| formula | space group | functional | energy of the lowest-lying plasmon mode for the most conducting or the mean polarization [eV] |
|---|---|---|---|
| In1 N2 W1 | P-6m2, hexagonal | r²SCAN, for the best-conducting or the mean polarisation | 1.88 |